compound & space group & functional & result \\
\hline
VNbS$_{4}$ & Cmm2 & r2SCAN+rVV10 & magnetic moment 0.00 μB per atom \\
Au$_{3}$NaCs$_{4}$ & Pmm2 & r2SCAN meta-GGA & L* value 57; colour parameter a* -1; b* coordinate in CIELAB colour space 6; colour coordinate C* (CIELAB) 6 \\
Cd$_{2}$SbP$_{2}$I & C2/c & r2SCAN+rVV10 & mean atomic volume 27.1 Å³/atom \\
RbMnPuCl6 & P-31c & r2SCAN+U & mean atomic volume 32.9 Å³/atom \\
VNp$_{3}$K$_{4}$Te$_{8}$ & R$\bar{3}$m & r2SCAN+rVV10 & Np 6d partial density of states at the Fermi level per eV per Np atom 0.063; Np 5f partial density of states at the Fermi level per eV per Np atom 0.28; V 3d partial density of states at the Fermi level per eV per V atom 3.50; Te 5s partial density of states at the Fermi level per eV per Te atom 0.002; Te 5p partial density of states at the Fermi level per eV per Te atom 0.17 \\
AgPdO$_{5}$P & P$\bar{1}$ & r2SCAN meta-GGA & avg. Bader vol. (Ag) 17.1 Å³; avg. Bader vol. (Pd) 11.5 Å³; avg. Bader vol. (P) 2.9 Å³; avg. Bader vol. (O) 12.6 Å³ \\
UMgCa$_{2}$S$_{6}$ & P2$_{1}$/c & r2SCAN meta-GGA & calculated E$_{g}$ (direct) 1.17 eV; calculated E$_{g}$^SOC 1.00 eV \\
Gd2OsB6 & Pbam & r2SCAN meta-GGA & calculated E$_{g}$^SOC 0.00 eV \\